Simulation summary

| Compound | Space group | Case | Functional | Remark | Result |
|---|---|---|---|---|---|
| wurtzite AlN | P63mc | C on N's site next to Ca on Al's site | r2SCAN | C_N–Ca_Al(+4) may not be converged | metastable trap level Et − Ev (+4/+3) 0.47 eV |
| zircon-type HfSiO₄ | - | Si_{Hf}–V_{Hf} | r2SCAN | Si_Hf–v_Hf(-4) may not be converged | metastable trap level Et − Ev (-3/-4) 1.10 eV |
| m-HfO₂ | - | S_{O}–Sr_{Hf} | r2SCAN | - | metastable trap level Et − Ev (+3/+2) 0.40 eV; metastable trap level Et − Ev (+2/+1) 1.64 eV; metastable trap level Et − Ev (+1/0) 0.91 eV; metastable trap level Et − Ev (0/-1) 2.09 eV; metastable trap level Et − Ev (-1/-2) 1.56 eV |
| β-Si₃N₄ | - | B_{Si}–Hᵢ | HSE06 | - | metastable trap level Et − Ev (0/-1) 5.13 eV; metastable trap depth Ec − Et (0/-1) 0.64 eV; metastable trap level Et − Ev (-1/-2) 3.10 eV; metastable trap depth Ec − Et (-1/-2) 2.67 eV |
| corundum (Al₂O₃) | - | F_{O}–Ge_{Al} | HSE06 | - | metastable trap level Et − Ev (+2/+1) 4.86 eV; metastable trap depth Ec − Et (+2/+1) 3.24 eV; metastable trap level Et − Ev (+1/0) 4.34 eV; metastable trap depth Ec − Et (+1/0) 3.76 eV; metastable trap level Et − Ev (0/-1) 7.53 eV; metastable trap depth Ec − Et (0/-1) 0.57 eV |
| monoclinic ZrO₂ | - | Cl_{O}–Hᵢ | r2SCAN | - | metastable trap level Et − Ev (+4/+3) -0.36 eV; metastable trap level Et − Ev (+3/+2) -0.31 eV; metastable trap level Et − Ev (+2/+1) 3.85 eV; metastable trap level Et − Ev (+1/0) 2.24 eV |
| wurtzite GaN | P63mc | P on N's site next to interstitial N | HSE06 | P_N–N_i(+5) has rearranged away from the named sites; P_N–N_i(+5) may not be converged; the host may rearrange around P_N–N_i(+5) | metastable trap level Et − Ev (+5/+4) 0.42 eV; metastable trap depth Ec − Et (+5/+4) 2.78 eV |
| ordered Hf₀.₅Zr₀.₅O₂ | Pc | W_{Hf}–Hᵢ, chemically ordered alloy | r2SCAN | some electrons of W_Hf–H_i(-3) may be the host's own | metastable trap level Et − Ev (-3/-4) 4.67 eV |
| InP | - | O_{P}–S_{P} | HSE06 | - | metastable trap level Et − Ev (+2/+1) 0.96 eV; metastable trap depth Ec − Et (+2/+1) 0.39 eV |
| β-Ga₂O₃ | C2/m | S_{O}–Liᵢ | HSE06 | - | metastable trap level Et − Ev (+4/+3) 0.30 eV; metastable trap depth Ec − Et (+4/+3) 3.88 eV; metastable trap level Et − Ev (+3/+2) 1.85 eV; metastable trap depth Ec − Et (+3/+2) 2.34 eV; metastable trap level Et − Ev (+2/+1) 0.77 eV; metastable trap depth Ec − Et (+2/+1) 3.42 eV |
| c-In₂O₃ | - | C_{O}–Sn_{In} | r2SCAN | C_O–Sn_In(+7) has rearranged away from the named sites; C_O–Sn_In(+7) may not be converged | metastable trap level Et − Ev (+7/+6) -0.28 eV |